At the PBEsol on rescaled r2SCAN geometries level, a single F atom inserted into amorphous Ta$_{75}$Si$_{25}$ (individual cell, highest-lying saddle on the easiest path for long-range transport, Ta at 2.10, 2.11, 2.47 Å, zero-point vibrational energy omitted) (remark: not checked against measurements; for H in metallic glasses such barriers are mostly above the measured ones; a learned potential made the glass) shows an activation energy of permeation (per atom, from F2 gas) of -0.56 eV and an activation energy of diffusion of 1.55 eV. According to RPBE on rescaled r2SCAN geometries, an extra F atom in amorphous Ru70Ta30 (in one cell, at the highest saddle of the easiest endless path, with nearby atoms Ru 2.10, Ru 2.19, Ru 2.40, Ta 2.45, Ta 2.46, Ru 2.54 Å away, without zero-point energy) (remark: not checked against measurements; for H in metallic glasses such barriers are mostly above the measured ones; a learned potential made the glass) has an activation energy of permeation (per atom, from F2 gas) of 0.50 eV. At the PBEsol on rescaled r2SCAN geometries level, a single Br atom inserted into amorphous TiSi (mean over sampled cells, zero-point vibrations neglected) (remark: not checked against measurements; a saddle's energy may be too low, if the glass itself settled; an unconverged hop may be higher; the chain of hops may not join up in DFT; for H in metallic glasses such barriers are mostly above the measured ones; a learned potential made the glass) shows an activation energy of permeation (per atom, from Br2 gas) of 3.10 eV. At the PBEsol on rescaled r2SCAN geometries level, a single O atom inserted into amorphous Ni$_{50}$Zr$_{50}$ (in one cell, at the highest saddle of the easiest endless path, with nearby atoms Ni 1.99, Zr 2.08, Zr 2.21, Zr 2.46, Zr 2.50 Å away, without zero-point energy) (remark: not checked against measurements; for H in metallic glasses such barriers are mostly above the measured ones; a learned potential made the glass) shows an activation energy of permeation (per atom, from triplet O2 gas) of -3.42 eV. According to PBEsol on rescaled r2SCAN geometries, a single O atom inserted into amorphous Ni$_{50}$Ta$_{50}$ (mean over sampled cells, zero-point vibrations neglected) (remark: not checked against measurements; for H in metallic glasses such barriers are mostly above the measured ones; a learned potential made the glass) has an activation energy of permeation (per atom, from triplet O2 gas) of -1.88 eV. At the RPBE on rescaled r2SCAN geometries level, an extra O atom in amorphous TiB2 (in one cell, at the highest saddle of the easiest endless path, with nearby atoms B 1.75, Ti 2.00, Ti 2.02, Ti 2.02 Å away, without zero-point energy) (remark: not checked against measurements; for H in metallic glasses such barriers are mostly above the measured ones; a learned potential made the glass) shows an activation energy of permeation (per atom, from triplet O2 gas) of -0.27 eV and an activation energy of diffusion of 2.91 eV. According to DFT (r2SCAN), a single Ar atom inserted into amorphous TiN (mean over sampled cells, zero-point vibrations neglected) (remark: not checked against measurements; leaves out a cell with no converged saddle; for H in metallic glasses such barriers are mostly above the measured ones; a learned potential made the glass) has an activation energy of permeation (per atom, from Ar gas) of 7.55 eV. At the PBEsol on rescaled r2SCAN geometries level, a single C atom inserted into amorphous WN (one cell, TS of the lowest-barrier percolation pathway, neighbors N–1.81 Å, W–2.02/2.06/2.08/2.14/2.28 Å, ZPE neglected) (remark: not checked against measurements; an unconverged hop may be higher; for H in metallic glasses such barriers are mostly above the measured ones; a learned potential made the glass) shows an activation energy of permeation (per atom, from diamond) of 3.41 eV. According to PBEsol on rescaled r2SCAN geometries, a single N atom inserted into amorphous Ru$_{80}$P$_{20}$ (mean over sampled cells, zero-point vibrations neglected) (remark: not checked against measurements; for H in metallic glasses such barriers are mostly above the measured ones; a learned potential made the glass) has an activation energy of permeation (per atom, from N2 gas) of 1.51 eV and an activation energy of diffusion of 1.37 eV. According to RPBE on rescaled r2SCAN geometries, a single F atom inserted into amorphous Hf$_{41}$Si$_{11}$N$_{48}$ (in one cell, at the highest saddle of the easiest endless path, with nearby atoms Hf 2.04, Hf 2.20, Hf 2.27, N 2.31 Å away, without zero-point energy) (remark: not checked against measurements; for H in metallic glasses such barriers are mostly above the measured ones; a learned potential made the glass) has an activation energy of permeation (per atom, from F2 gas) of -2.01 eV and an activation energy of diffusion of 2.25 eV. According to PBEsol on rescaled r2SCAN geometries, a single C atom inserted into amorphous W$_4$N (in one cell, at the highest saddle of the easiest endless path, with nearby atoms W 1.93, W 1.98, W 2.18, W 2.23, W 2.36 Å away, without zero-point energy) (remark: not checked against measurements; for H in metallic glasses such barriers are mostly above the measured ones; a learned potential made the glass) has an activation energy of permeation (per atom, from diamond) of 1.80 eV and an activation energy of diffusion of 2.98 eV. According to RPBE on rescaled r2SCAN geometries, a single N atom inserted into amorphous W$_{64}$B$_{20}$N$_{16}$ (in one cell, at the highest saddle of the easiest endless path, with nearby atoms B 1.47, B 1.48, W 2.13, W 2.14, W 2.31 Å away, without zero-point energy) (remark: not checked against measurements; exchange with the host's own atoms wasn't searched, and may be easier; for H in metallic glasses such barriers are mostly above the measured ones; a learned potential made the glass) has an activation energy of permeation (per atom, from N2 gas) of 1.78 eV and an activation energy of diffusion of 2.18 eV. According to DFT (r2SCAN), an extra C atom in amorphous Ir45Ta55 (in one cell, at the highest saddle of the easiest endless path, with nearby atoms Ta 2.05, Ir 2.06, Ta 2.08, Ta 2.16 Å away, without zero-point energy) (remark: not checked against measurements; for H in metallic glasses such barriers are mostly above the measured ones; a learned potential made the glass) has an activation energy of permeation (per atom, from diamond) of 1.59 eV and an activation energy of diffusion of 3.39 eV. At the DFT (r2SCAN) level, a single Ar atom inserted into amorphous TaN (mean over sampled cells, zero-point vibrations neglected) (remark: not checked against measurements; a saddle's energy may be too low, if the glass itself settled; leaves out a cell with no converged saddle; for H in metallic glasses such barriers are mostly above the measured ones; a learned potential made the glass) shows an activation energy of permeation (per atom, from Ar gas) of 8.68 eV and an activation energy of diffusion of 5.34 eV.